Q: What does HSE06 ΔSCF on r2SCAN+rVV10 geometries give for a Ta atom (in C8H24N4Ta; bonded to 4 N, and to O of the surface) of the adsorbed product of the step O-H* + Ta(NMe2)5 → O-Ta(NMe2)4* + HNMe2 on hydroxylated (010) surface of β-Ga2O3 with OH densities of 5.8 nm⁻² (terminal) and 5.8 nm⁻² (bridging) (θ = 0.73 nm⁻²) (remark: not checked against measurements; the product may have lower forms; less sure for a transition metal in a compound)?
A: The core-level Ta 4f7/2 binding-energy shift (relative to Ta bonded to 5 N in gaseous Ta(NMe2)5) is -0.14 eV.